Crystal	Symmetry	Case	Method	Remark	Result
Zn4InAs3	R-3m, #166	conduction-band electrons	r2SCAN with spin–orbit coupling	The undoped crystal's own electrons and holes change the coefficient by 10 μV/K or more up to 10²¹ per cm³ at 300 K, up to 10²¹ at 600 K and up to 10²¹ at 900 K, and the second set's often at heavier doping and lower temperature too. Those values hang on the overlap, and on giving electrons and holes the same relaxation time. r2SCAN can close a real gap. HSE06 gives these bands no gap	absolute Seebeck coefficient S(T = 600 K) at doping level N = 1e+18 cm⁻³ -12 μV/K; absolute Seebeck coefficient S(T = 600 K) at doping level N = 1e+19 cm⁻³ -12 μV/K; absolute Seebeck coefficient S(T = 600 K) at doping level N = 1e+20 cm⁻³ -13 μV/K; absolute Seebeck coefficient S(T = 600 K) at doping level N = 1e+21 cm⁻³ -20 μV/K
SrAg2SiSe4	I222, #23	p-type carriers	HSE06 with spin–orbit coupling	-	absolute Seebeck coefficient S(T = 600 K) at doping level N = 1e+18 cm⁻³ 449 μV/K; absolute Seebeck coefficient S(T = 600 K) at doping level N = 1e+19 cm⁻³ 256 μV/K; absolute Seebeck coefficient S(T = 600 K) at doping level N = 1e+20 cm⁻³ 95 μV/K
BiIrS	P2_13, #198	conduction-band electrons	r2SCAN with spin–orbit coupling	The undoped crystal's own electrons and holes change the coefficient by 10 μV/K or more up to 10¹⁸ per cm³ at 600 K and up to 10¹⁹ at 900 K, and the second set's often at heavier doping and lower temperature too. Those values hang on the gap, and on giving electrons and holes the same relaxation time. r2SCAN usually makes a gap too narrow. HSE06 gives these bands a gap of 1.20 eV	absolute Seebeck coefficient S(T = 600 K) at doping level N = 1e+18 cm⁻³ -664 μV/K; absolute Seebeck coefficient S(T = 600 K) at doping level N = 1e+19 cm⁻³ -481 μV/K; absolute Seebeck coefficient S(T = 600 K) at doping level N = 1e+20 cm⁻³ -291 μV/K; absolute Seebeck coefficient S(T = 600 K) at doping level N = 1e+21 cm⁻³ -140 μV/K
SrAl2GeO6	C2/c	holes	HSE06 with spin–orbit coupling	-	absolute Seebeck coefficient S(T = 600 K) at doping level N = 1e+18 cm⁻³ 691 μV/K; absolute Seebeck coefficient S(T = 600 K) at doping level N = 1e+19 cm⁻³ 493 μV/K; absolute Seebeck coefficient S(T = 600 K) at doping level N = 1e+20 cm⁻³ 299 μV/K; absolute Seebeck coefficient S(T = 600 K) at doping level N = 1e+21 cm⁻³ 130 μV/K
BaP2	P21/c	electrons	HSE06 with spin–orbit coupling	-	absolute Seebeck coefficient S(T = 600 K) at doping level N = 1e+18 cm⁻³ -510 μV/K; absolute Seebeck coefficient S(T = 600 K) at doping level N = 1e+19 cm⁻³ -314 μV/K; absolute Seebeck coefficient S(T = 600 K) at doping level N = 1e+20 cm⁻³ -139 μV/K; absolute Seebeck coefficient S(T = 600 K) at doping level N = 1e+21 cm⁻³ -68 μV/K
CdO	R3m, #160	conduction-band electrons	HSE06 with spin–orbit coupling	-	absolute Seebeck coefficient S(T = 600 K) at doping level N = 1e+18 cm⁻³ -355 μV/K; absolute Seebeck coefficient S(T = 600 K) at doping level N = 1e+19 cm⁻³ -172 μV/K; absolute Seebeck coefficient S(T = 600 K) at doping level N = 1e+20 cm⁻³ -56 μV/K
TlDySe2	R-3m, #166	p-type carriers	hybrid DFT (HSE06)	-	absolute Seebeck coefficient S(T = 600 K) at doping level N = 1e+18 cm⁻³ 422 μV/K; absolute Seebeck coefficient S(T = 600 K) at doping level N = 1e+19 cm⁻³ 231 μV/K; absolute Seebeck coefficient S(T = 600 K) at doping level N = 1e+20 cm⁻³ 83 μV/K
In2Se2S	C2/m, #12	p-type carriers	r2SCAN with spin–orbit coupling	-	absolute Seebeck coefficient S(T = 600 K) at doping level N = 1e+18 cm⁻³ 723 μV/K; absolute Seebeck coefficient S(T = 600 K) at doping level N = 1e+19 cm⁻³ 525 μV/K; absolute Seebeck coefficient S(T = 600 K) at doping level N = 1e+20 cm⁻³ 327 μV/K; absolute Seebeck coefficient S(T = 600 K) at doping level N = 1e+21 cm⁻³ 133 μV/K
spinel Y2MgSe4	-	conduction-band electrons	HSE06 with spin–orbit coupling	-	absolute Seebeck coefficient S(T = 600 K) at doping level N = 1e+18 cm⁻³ -455 μV/K; absolute Seebeck coefficient S(T = 600 K) at doping level N = 1e+19 cm⁻³ -261 μV/K; absolute Seebeck coefficient S(T = 600 K) at doping level N = 1e+20 cm⁻³ -101 μV/K
scheelite-type SrMoO4	I4_1/a, #88	p-type carriers	r2SCAN with spin–orbit coupling	-	absolute Seebeck coefficient S(T = 600 K) at doping level N = 1e+18 cm⁻³ 817 μV/K; absolute Seebeck coefficient S(T = 600 K) at doping level N = 1e+19 cm⁻³ 619 μV/K; absolute Seebeck coefficient S(T = 600 K) at doping level N = 1e+20 cm⁻³ 421 μV/K; absolute Seebeck coefficient S(T = 600 K) at doping level N = 1e+21 cm⁻³ 226 μV/K
RuBi4I2	I4/m	electrons	r2SCAN with spin–orbit coupling	The undoped crystal's own electrons and holes change the coefficient by 10 μV/K or more up to 10¹⁸ per cm³ at 600 K and up to 10¹⁹ at 900 K, and the second set's often at heavier doping and lower temperature too. Those values hang on the gap, and on giving electrons and holes the same relaxation time. r2SCAN usually makes a gap too narrow. HSE06 gives these bands a gap of 0.83 eV	absolute Seebeck coefficient S(T = 600 K) at doping level N = 1e+18 cm⁻³ -492 μV/K; absolute Seebeck coefficient S(T = 600 K) at doping level N = 1e+19 cm⁻³ -422 μV/K; absolute Seebeck coefficient S(T = 600 K) at doping level N = 1e+20 cm⁻³ -236 μV/K; absolute Seebeck coefficient S(T = 600 K) at doping level N = 1e+21 cm⁻³ -69 μV/K
Ca2NI	P6_3/mmc, #194	conduction-band electrons	HSE06 with spin–orbit coupling	-	absolute Seebeck coefficient S(T = 600 K) at doping level N = 1e+18 cm⁻³ -649 μV/K; absolute Seebeck coefficient S(T = 600 K) at doping level N = 1e+19 cm⁻³ -451 μV/K; absolute Seebeck coefficient S(T = 600 K) at doping level N = 1e+20 cm⁻³ -258 μV/K; absolute Seebeck coefficient S(T = 600 K) at doping level N = 1e+21 cm⁻³ -97 μV/K
MgZn2O3	Immm, #71	p-type carriers	HSE06 with spin–orbit coupling	-	absolute Seebeck coefficient S(T = 600 K) at doping level N = 1e+18 cm⁻³ 794 μV/K; absolute Seebeck coefficient S(T = 600 K) at doping level N = 1e+19 cm⁻³ 595 μV/K; absolute Seebeck coefficient S(T = 600 K) at doping level N = 1e+20 cm⁻³ 399 μV/K; absolute Seebeck coefficient S(T = 600 K) at doping level N = 1e+21 cm⁻³ 216 μV/K
HfZrGe2O8	I-4m2, #119	conduction-band electrons	r2SCAN with spin–orbit coupling	-	absolute Seebeck coefficient S(T = 600 K) at doping level N = 1e+18 cm⁻³ -514 μV/K; absolute Seebeck coefficient S(T = 600 K) at doping level N = 1e+19 cm⁻³ -318 μV/K; absolute Seebeck coefficient S(T = 600 K) at doping level N = 1e+20 cm⁻³ -145 μV/K; absolute Seebeck coefficient S(T = 600 K) at doping level N = 1e+21 cm⁻³ -77 μV/K
CaIn2As2	R-3m, #166	conduction-band electrons	r2SCAN with spin–orbit coupling	The undoped crystal's own electrons and holes change the coefficient by 10 μV/K or more up to 10¹⁸ per cm³ at 600 K and up to 10¹⁹ at 900 K, and the second set's often at heavier doping and lower temperature too. Those values hang on the gap, and on giving electrons and holes the same relaxation time. r2SCAN usually makes a gap too narrow. HSE06 gives these bands a gap of 0.45 eV	absolute Seebeck coefficient S(T = 600 K) at doping level N = 1e+18 cm⁻³ -309 μV/K; absolute Seebeck coefficient S(T = 600 K) at doping level N = 1e+19 cm⁻³ -226 μV/K; absolute Seebeck coefficient S(T = 600 K) at doping level N = 1e+20 cm⁻³ -121 μV/K
Cu2MgSiTe4	I-42m	holes	r2SCAN with spin–orbit coupling	The undoped crystal's own electrons and holes change the coefficient by 10 μV/K or more up to 10¹⁸ per cm³ at 900 K, and the second set's often at heavier doping and lower temperature too. Those values hang on the gap, and on giving electrons and holes the same relaxation time. r2SCAN usually makes a gap too narrow. HSE06 gives these bands a gap of 1.37 eV	absolute Seebeck coefficient S(T = 600 K) at doping level N = 1e+18 cm⁻³ 562 μV/K; absolute Seebeck coefficient S(T = 600 K) at doping level N = 1e+19 cm⁻³ 366 μV/K; absolute Seebeck coefficient S(T = 600 K) at doping level N = 1e+20 cm⁻³ 185 μV/K; absolute Seebeck coefficient S(T = 600 K) at doping level N = 1e+21 cm⁻³ 78 μV/K
MgHgSe2	R3m, #160	p-type carriers	HSE06 with spin–orbit coupling	-	absolute Seebeck coefficient S(T = 600 K) at doping level N = 1e+18 cm⁻³ 574 μV/K; absolute Seebeck coefficient S(T = 600 K) at doping level N = 1e+19 cm⁻³ 379 μV/K; absolute Seebeck coefficient S(T = 600 K) at doping level N = 1e+20 cm⁻³ 204 μV/K; absolute Seebeck coefficient S(T = 600 K) at doping level N = 1e+21 cm⁻³ 78 μV/K
K2O2	Cmce, #64	p-type carriers	HSE06 with spin–orbit coupling	The holes are so heavy that they may hop rather than move in bands, which the calculation assumes	absolute Seebeck coefficient S(T = 600 K) at doping level N = 1e+18 cm⁻³ 849 μV/K; absolute Seebeck coefficient S(T = 600 K) at doping level N = 1e+19 cm⁻³ 651 μV/K; absolute Seebeck coefficient S(T = 600 K) at doping level N = 1e+20 cm⁻³ 453 μV/K; absolute Seebeck coefficient S(T = 600 K) at doping level N = 1e+21 cm⁻³ 262 μV/K
Al2GeTe	I-42d, #122	p-type carriers	r2SCAN with spin–orbit coupling	-	absolute Seebeck coefficient S(T = 600 K) at doping level N = 1e+18 cm⁻³ 586 μV/K; absolute Seebeck coefficient S(T = 600 K) at doping level N = 1e+19 cm⁻³ 392 μV/K; absolute Seebeck coefficient S(T = 600 K) at doping level N = 1e+20 cm⁻³ 218 μV/K; absolute Seebeck coefficient S(T = 600 K) at doping level N = 1e+21 cm⁻³ 89 μV/K
K2PbP4O12	I-4, #82	p-type carriers	HSE06 with spin–orbit coupling	-	absolute Seebeck coefficient S(T = 600 K) at doping level N = 1e+18 cm⁻³ 648 μV/K; absolute Seebeck coefficient S(T = 600 K) at doping level N = 1e+19 cm⁻³ 451 μV/K; absolute Seebeck coefficient S(T = 600 K) at doping level N = 1e+20 cm⁻³ 258 μV/K; absolute Seebeck coefficient S(T = 600 K) at doping level N = 1e+21 cm⁻³ 100 μV/K
MgTiNi2Sb2	I-42d, #122	p-type carriers	r2SCAN with spin–orbit coupling	The undoped crystal's own electrons and holes change the coefficient by 10 μV/K or more up to 10¹⁹ per cm³ at 600 K and up to 10²⁰ at 900 K, and the second set's often at heavier doping and lower temperature too. Those values hang on the gap, and on giving electrons and holes the same relaxation time. HSE06 gives these bands a gap of 0.54 eV	absolute Seebeck coefficient S(T = 600 K) at doping level N = 1e+18 cm⁻³ 175 μV/K; absolute Seebeck coefficient S(T = 600 K) at doping level N = 1e+19 cm⁻³ 418 μV/K; absolute Seebeck coefficient S(T = 600 K) at doping level N = 1e+20 cm⁻³ 274 μV/K; absolute Seebeck coefficient S(T = 600 K) at doping level N = 1e+21 cm⁻³ 126 μV/K
BaSb2Xe5F22	Fmmm, #69	conduction-band electrons	r2SCAN with spin–orbit coupling	-	absolute Seebeck coefficient S(T = 600 K) at doping level N = 1e+18 cm⁻³ -624 μV/K; absolute Seebeck coefficient S(T = 600 K) at doping level N = 1e+19 cm⁻³ -427 μV/K; absolute Seebeck coefficient S(T = 600 K) at doping level N = 1e+20 cm⁻³ -233 μV/K; absolute Seebeck coefficient S(T = 600 K) at doping level N = 1e+21 cm⁻³ -54 μV/K
SrCa2(PO4)2	R-3m	electrons	r2SCAN with spin–orbit coupling	-	absolute Seebeck coefficient S(T = 600 K) at doping level N = 1e+18 cm⁻³ -704 μV/K; absolute Seebeck coefficient S(T = 600 K) at doping level N = 1e+19 cm⁻³ -505 μV/K; absolute Seebeck coefficient S(T = 600 K) at doping level N = 1e+20 cm⁻³ -308 μV/K; absolute Seebeck coefficient S(T = 600 K) at doping level N = 1e+21 cm⁻³ -126 μV/K
MgSc2SnO6	R3, #146	p-type carriers	HSE06 with spin–orbit coupling	-	absolute Seebeck coefficient S(T = 600 K) at doping level N = 1e+18 cm⁻³ 865 μV/K; absolute Seebeck coefficient S(T = 600 K) at doping level N = 1e+19 cm⁻³ 666 μV/K; absolute Seebeck coefficient S(T = 600 K) at doping level N = 1e+20 cm⁻³ 468 μV/K; absolute Seebeck coefficient S(T = 600 K) at doping level N = 1e+21 cm⁻³ 270 μV/K
Pb3O4	P42/mbc	electrons	HSE06 with spin–orbit coupling	-	absolute Seebeck coefficient S(T = 600 K) at doping level N = 1e+18 cm⁻³ -456 μV/K; absolute Seebeck coefficient S(T = 600 K) at doping level N = 1e+19 cm⁻³ -262 μV/K; absolute Seebeck coefficient S(T = 600 K) at doping level N = 1e+20 cm⁻³ -102 μV/K
AgBSe2	P-1, #2	conduction-band electrons	r2SCAN with spin–orbit coupling	-	absolute Seebeck coefficient S(T = 600 K) at doping level N = 1e+18 cm⁻³ -517 μV/K; absolute Seebeck coefficient S(T = 600 K) at doping level N = 1e+19 cm⁻³ -322 μV/K; absolute Seebeck coefficient S(T = 600 K) at doping level N = 1e+20 cm⁻³ -152 μV/K; absolute Seebeck coefficient S(T = 600 K) at doping level N = 1e+21 cm⁻³ -42 μV/K
PbS	Cmcm, #63	p-type carriers	r2SCAN with spin–orbit coupling	The undoped crystal's own electrons and holes change the coefficient by 10 μV/K or more up to 10¹⁸ per cm³ at 900 K, and the second set's often at heavier doping and lower temperature too. Those values hang on the gap, and on giving electrons and holes the same relaxation time. r2SCAN usually makes a gap too narrow. HSE06 gives these bands a gap of 1.29 eV	absolute Seebeck coefficient S(T = 600 K) at doping level N = 1e+18 cm⁻³ 582 μV/K; absolute Seebeck coefficient S(T = 600 K) at doping level N = 1e+19 cm⁻³ 386 μV/K; absolute Seebeck coefficient S(T = 600 K) at doping level N = 1e+20 cm⁻³ 206 μV/K; absolute Seebeck coefficient S(T = 600 K) at doping level N = 1e+21 cm⁻³ 80 μV/K
Cu4In3AlSe8	P1, #1	conduction-band electrons	HSE06 with spin–orbit coupling	-	absolute Seebeck coefficient S(T = 600 K) at doping level N = 1e+18 cm⁻³ -306 μV/K; absolute Seebeck coefficient S(T = 600 K) at doping level N = 1e+19 cm⁻³ -134 μV/K; absolute Seebeck coefficient S(T = 600 K) at doping level N = 1e+20 cm⁻³ -44 μV/K
Sr2CuGaO3S	P4/nmm, #129	p-type carriers	HSE06 with spin–orbit coupling	-	absolute Seebeck coefficient S(T = 600 K) at doping level N = 1e+18 cm⁻³ 654 μV/K; absolute Seebeck coefficient S(T = 600 K) at doping level N = 1e+19 cm⁻³ 456 μV/K; absolute Seebeck coefficient S(T = 600 K) at doping level N = 1e+20 cm⁻³ 257 μV/K; absolute Seebeck coefficient S(T = 600 K) at doping level N = 1e+21 cm⁻³ 72 μV/K
Zn3Al2SeS5	R3, #146	p-type carriers	HSE06 with spin–orbit coupling	-	absolute Seebeck coefficient S(T = 600 K) at doping level N = 1e+18 cm⁻³ 676 μV/K; absolute Seebeck coefficient S(T = 600 K) at doping level N = 1e+19 cm⁻³ 478 μV/K; absolute Seebeck coefficient S(T = 600 K) at doping level N = 1e+20 cm⁻³ 281 μV/K; absolute Seebeck coefficient S(T = 600 K) at doping level N = 1e+21 cm⁻³ 101 μV/K
SnNb2O6	R3	electrons	HSE06 with spin–orbit coupling	The electrons are so heavy that they may hop rather than move in bands, which the calculation assumes	absolute Seebeck coefficient S(T = 600 K) at doping level N = 1e+18 cm⁻³ -754 μV/K; absolute Seebeck coefficient S(T = 600 K) at doping level N = 1e+19 cm⁻³ -555 μV/K; absolute Seebeck coefficient S(T = 600 K) at doping level N = 1e+20 cm⁻³ -356 μV/K; absolute Seebeck coefficient S(T = 600 K) at doping level N = 1e+21 cm⁻³ -145 μV/K
KSr4(BO3)3	Ama2	holes	HSE06 with spin–orbit coupling	The holes are so heavy that they may hop rather than move in bands, which the calculation assumes	absolute Seebeck coefficient S(T = 600 K) at doping level N = 1e+18 cm⁻³ 755 μV/K; absolute Seebeck coefficient S(T = 600 K) at doping level N = 1e+19 cm⁻³ 556 μV/K; absolute Seebeck coefficient S(T = 600 K) at doping level N = 1e+20 cm⁻³ 358 μV/K; absolute Seebeck coefficient S(T = 600 K) at doping level N = 1e+21 cm⁻³ 154 μV/K